CaLa$_2$P [R$\bar{3}$m, rhombohedral], (11$\bar{2}$0) surface, t$_{film}$ = 4.0 Å by DFT-PBEsol -> density of states within about 0.2 eV of the Fermi level 1.665 states/eV per atom
CdZn$_5$Se$_6$ [Cm, monoclinic], Te on the Se site (site 1 of 6), 1/18 substitution by r2SCAN+D3(BJ) -> substitution energy 0.60 eV